ωB97X-D3(BJ) predicts that gaseous OtBu⁺ (singlet, rearranged, cation of: tert-butoxyl radical) has a Hirshfeld atomic charge of O of -0.01 e. ωB97X-D3(BJ) predicts that gaseous HOBr⁺ (doublet, cation of: hypobromous acid) has a Hirshfeld atomic charge of O of 0.01 e, a Hirshfeld atomic charge of H of 0.28 e, a Hirshfeld atomic charge of Br of 0.72 e, an unpaired spin population on oxygen from Hirshfeld analysis of 0.34, an unpaired spin population on hydrogen from Hirshfeld analysis of 0.01 and an unpaired spin population on bromine from Hirshfeld analysis of 0.66. ωB97X-D3(BJ) predicts that gaseous i-C3F7OCH3⁻ (doublet, in loosely held pieces, anion of: heptafluoroisopropyl methyl ether) has a Hirshfeld atomic charge of O of -0.41 e, a least positive Hirshfeld partial charge among the fluorine atoms of -0.21 e, a highest Hirshfeld charge on any F atom of -0.10 e, an unpaired spin population on oxygen from Hirshfeld analysis of 0.00 and a Hirshfeld spin population per F atom of 0.00. ωB97X-D3(BJ) predicts that gaseous H2O⁺ (doublet, cation of: water) has a Hirshfeld atomic charge of O of 0.31 e, a charge on each hydrogen atom by Hirshfeld partitioning of 0.34 e, an unpaired spin population on oxygen from Hirshfeld analysis of 0.95 and a Hirshfeld spin population per H atom of 0.03. ωB97X-D3(BJ) predicts that gaseous OCH2CF3 (name: 2,2,2-trifluoroethoxyl radical) has a Hirshfeld atomic charge of O of -0.10 e, a net Hirshfeld charge on the CH2 fragment of 0.15 e, a Hirshfeld atomic charge of the C with no bonds to H of 0.20 e, a charge on each fluorine atom by Hirshfeld partitioning of -0.09 e, an unpaired spin population on oxygen from Hirshfeld analysis of 0.84 and a Hirshfeld ρ_s(CH2 group) of 0.16.